r2SCAN gives Li2In2SiS6 (space group Cc) a largest Pockels coefficient of 1.94 pm/V, a largest n3r of 19.8 pm/V and a largest n3r over the permittivity along the field of 2.03 pm/V. r²SCAN and r²SCAN+rVV10 gives ε-InSe (space group P-6m2) a largest Pockels coefficient of 3.17 pm/V, a largest n3r of 63.0 pm/V and a largest n3r over the permittivity along the field of 5.88 pm/V. r2SCAN gives YBiCu2O2S2 (space group P4mm, No. 99) a largest Pockels coefficient of 14.1 pm/V, a largest n3r of 334 pm/V and a largest n3r over the permittivity along the field of 8.16 pm/V. r2SCAN gives SmZrF7 (space group P21, No. 4) a largest Pockels coefficient of 0.56 pm/V, a largest n3r of 1.87 pm/V and a largest n3r over the permittivity along the field of 0.24 pm/V. r2SCAN predicts that ZnGaPS (space group R3m) has a largest Pockels coefficient of 1.90 pm/V, a largest n3r of 37.5 pm/V and a largest n3r over the permittivity along the field of 3.72 pm/V. r2SCAN predicts that BiMgO3 (space group R3, No. 146) has a largest Pockels coefficient of 7.57 pm/V, a largest n3r of 86.5 pm/V and a largest n3r over the permittivity along the field of 3.65 pm/V. r2SCAN predicts that Na2Ca2(CO3)3 (space group Amm2) has a largest Pockels coefficient of 2.98 pm/V, a largest n3r of 11.0 pm/V and a largest n3r over the permittivity along the field of 1.59 pm/V. r2SCAN gives BaSc2O(BO3)2 (space group R32) a largest Pockels coefficient of 2.73 pm/V, a largest n3r of 11.7 pm/V and a largest n3r over the permittivity along the field of 1.79 pm/V. r²SCAN and r²SCAN+rVV10 predicts that BaSn3S4 (space group Pm, No. 6) has a largest Pockels coefficient of 11.6 pm/V, a largest n3r of 300 pm/V and a largest n3r over the permittivity along the field of 11.2 pm/V. r2SCAN predicts that SrAlON (space group Pca21, No. 29) has a largest Pockels coefficient of 1.55 pm/V, a largest n3r of 11.5 pm/V and a largest n3r over the permittivity along the field of 0.88 pm/V. r²SCAN and r²SCAN+rVV10 gives CdBeTe2 (space group Cm, No. 8) a largest Pockels coefficient of 3.32 pm/V, a largest n3r of 69.5 pm/V and a largest n3r over the permittivity along the field of 6.95 pm/V. r2SCAN gives NaGaO2 (space group Pna21) a largest Pockels coefficient of 0.86 pm/V, a largest n3r of 4.23 pm/V and a largest n3r over the permittivity along the field of 0.63 pm/V. r2SCAN predicts that Y4O(NO3)(OH)9 (space group P21, No. 4) has a largest Pockels coefficient of 0.74 pm/V, a largest n3r of 3.81 pm/V and a largest n3r over the permittivity along the field of 0.48 pm/V. r²SCAN and r²SCAN+rVV10 predicts that HgBeTe2 (space group Cm, No. 8) has a largest Pockels coefficient of 10.0 pm/V, a largest n3r of 300 pm/V and a largest n3r over the permittivity along the field of 19.4 pm/V. r²SCAN and r²SCAN+rVV10 gives La5InSe8 (space group I-4, No. 82) a largest Pockels coefficient of 1.00 pm/V, a largest n3r of 29.1 pm/V and a largest n3r over the permittivity along the field of 1.22 pm/V. r2SCAN predicts that Aurivillius-phase Bi2W2O9 (space group Pbcn, No. 60) has a largest Pockels coefficient of 0.00 pm/V, a largest n3r of 0.00 pm/V and a largest n3r over the permittivity along the field of 0.00 pm/V.